Simulation summary

freestanding (101)-oriented HfO2 thin film 8 cation layers thick, cut from the ferroelectric orthorhombic Pca2_1 phase, polar axis c, with 1 × (O replaced by 2 F) on each face per 36 Å² cell by r2SCAN+rVV10 (remark: not checked against measurements; it may have no barrier to the lower form; only metastable) → mean cation Bader charge in cation layer 7 (counted from the polarization's positive face) 2.65 e, mean cation Bader charge in cation layer 8 (counted from the polarization's positive face) 2.67 e
freestanding (111)-oriented ZrO2 thin film 8 cation layers thick, cut from the ferroelectric orthorhombic Pca2_1 phase, polar axis c, with 4 × (O replaced by 2 F) on each face per 46 Å² cell by r2SCAN+rVV10 (remark: not checked against measurements) → mean cation Bader charge in cation layer 7 (counted from the polarization's positive face) 2.69 e, mean cation Bader charge in cation layer 8 (counted from the polarization's positive face) 2.76 e
a free-standing (101) film of 8 cation layers cut from tetragonal (P42/nmc) Hf0.5Zr0.5O2, indexed on a 3.6 × 3.6 × 5.2 Å cell, Hf and Zr in alternate planes, in-plane lattice relaxed, with areas as cut, bare by r2SCAN+rVV10 (remark: not checked against measurements) → mean cation Bader charge in cation layer 7 (counted from the face with the higher vacuum level) 2.69 e, mean cation Bader charge in cation layer 8 (counted from the face with the higher vacuum level) 2.67 e